Computed values

| Formula | Symmetry | System | observed | Functional | Remark | Formation energy per atom [eV per atom] |
|---|---|---|---|---|---|---|
| LuInC3N6 | R3 | - | - | MACE-MPA-0 (machine-learned potential) | - | -0.44 |
| Pd5Sn | No. 59 | - | - | OFR2 | - | -0.35 |
| Nb4MoSi3 | No. 140 | - | - | r²SCAN | - | -0.66 |
| CrPt4 | No. 87 | - | - | PBEsol | not the ground state | -0.14 |
| Al2GeS | No. 122 | - | - | PBEsol+D3(BJ) | doubtful: it includes the strain energy of another functional's geometry | -0.42 |
| MgScAu4Zn2 | No. 166 | R-3m order with 50% unlike pairs | - | MACE-MPA-0 (machine-learned potential) | - | -0.49 |
| AsS2 | No. 164 | - | - | LDA | doubtful: it includes the strain energy of another functional's geometry | -0.10 |
| YIr2Zn3 | No. 191 | - | - | LDA | doubtful: it includes the strain energy of another functional's geometry | -0.42 |
| ScMn2Al5 | No. 139 | - | - | PET-OMat-S (machine-learned potential) | - | -0.36 |
| SrCuNi2F8 | No. 65 | - | - | r²SCAN | - | -2.56 |
| Au2CuIn | No. 59 | - | - | r²SCAN+SOC | doubtful: it includes the strain energy of another functional's geometry | -0.12 |
| Ni4AgGa | No. 65 | - | - | MACE-MPA-0 (machine-learned potential) | - | -0.02 |
| scheelite-type CaMoO4 | I41/a | - | formation enthalpy -1546.8 kJ/mol (298 K) | r²SCAN | - | -2.79 |
| Hf2ZrNi4As4 | I-42m | - | - | PBEsol | - | -0.72 |
| MgAl2HfO6 | P-3m1 | - | - | RPA@r²SCAN | - | -3.23 |
| TaIrCoZn | No. 216 | - | - | BLYP | doubtful: it includes the strain energy of another functional's geometry | -0.30 |